{"compound": "RuRh2Zn", "space_group": "Cmmm", "method": "RPA@r2SCAN", "remark": "doubtful: it includes the strain energy of another functional's geometry", "formation energy from the elements [eV/atom]": -0.08}
{"compound": "Ti3Pt3PbSi2", "space_group": "Imm2", "method": "AM05", "remark": "doubtful: it includes the strain energy of another functional's geometry", "formation energy from the elements [eV/atom]": -0.79}
{"compound": "Ba2Ga3Sn", "space_group": "Pmm2", "method": "vdW-DF-C09", "remark": "doubtful: it includes the strain energy of another functional's geometry", "formation energy from the elements [eV/atom]": -0.64}
{"compound": "NbPtMo2S8", "space_group": "P-6m2", "method": "BEEF-vdW", "formation energy from the elements [eV/atom]": -0.64}
{"compound": "Ni6AlSi", "space_group": "P4/mmm", "method": "r²SCAN", "formation energy from the elements [eV/atom]": -0.43}
{"compound": "Zr2Nb2CN3", "space_group": "P4mm", "method": "r2SCAN+rVV10", "formation energy from the elements [eV/atom]": -1.48}
{"compound": "rubidium hexafluorobromate(V) (RbBrF6)", "space_group": "R-3m", "method": "TM", "formation energy from the elements [eV/atom]": -1.58}
{"compound": "D019 Ti3In", "space_group": "P63/mmc", "method": "r2SCAN+rVV10", "remark": "doubtful: it includes the strain energy of another functional's geometry", "formation energy from the elements [eV/atom]": -0.20}
{"compound": "Au2InZn3", "space_group": "P-4m2", "method": "MACE-MPA-0 (machine-learned potential)", "formation energy from the elements [eV/atom]": -0.16}
{"compound": "La2CuSi", "space_group": "Amm2", "method": "HSE", "formation energy from the elements [eV/atom]": -0.50}
{"compound": "TaNbRu", "space_group": "I4mm", "method": "r2SCAN+SOC", "formation energy from the elements [eV/atom]": -0.29}
{"compound": "BaBePH", "space_group": "P3m1", "method": "DFT-LDA", "remark": "doubtful: it includes the strain energy of another functional's geometry", "formation energy from the elements [eV/atom]": -0.76}